Within r2SCAN+rVV10, ordered Sn2Se2.5S0.5 (space group C2/m, no. 12) is found to have an electronic density of states N(EF) with SO coupling of 0.28 per eV per atom.
La4Cu3Sb8 (space group P-4m2, no. 115) was studied in r2SCAN+rVV10, where its electronic density of states N(EF) with SO coupling equals 0.32 per eV per atom.
Within r2SCAN, PtAgZn2 (space group Pmmm) is found to have an electronic density of states N(EF) with SO coupling of 0.28 per eV per atom.
La2Ir3PdSn4 (space group P-4m2, no. 115) was studied in r2SCAN, where its electronic density of states N(EF) with SO coupling equals 0.67 per eV per atom.
Within r2SCAN, Ba2CaPt4In3 (space group P-4m2) is found to have an electronic density of states N(EF) with SO coupling of 0.56 per eV per atom.
Within r2SCAN+rVV10, Cs2Np2Se5 (space group Cmce, no. 64) is found to have an electronic density of states N(EF) with SO coupling of 0.15 per eV per atom.
Within r2SCAN+rVV10, YSb2 (space group Cmce, no. 64) is found to have an electronic density of states N(EF) with SO coupling of 0.24 per eV per atom.
AgAu3Sn3 (space group R-3, no. 148) was studied in r2SCAN, where its electronic density of states N(EF) with SO coupling equals 0.33 per eV per atom.